DFT results

## barium zinc orthosilicate (BaZnSiO4) (No. 33)
r2SCAN meta-GGA results
least principal strain coefficient in a field along the polar axis: -2.5 pC/N
largest coupling of a shear thickness vibration: 1.8 %
largest transverse coefficient e31,f of a clamped film: 0.27 C/m²
largest harvesting figure e31,f²/ε: 0.8 GPa

## calcium pyroniobate (Ca2Nb2O7) (No. 33)
r2SCAN meta-GGA results
least principal strain coefficient in a field along the polar axis: -10.0 pC/N
largest coupling of a shear thickness vibration: 29.3 %
largest transverse coefficient e31,f of a clamped film: 6.63 C/m²
largest harvesting figure e31,f²/ε: 41.9 GPa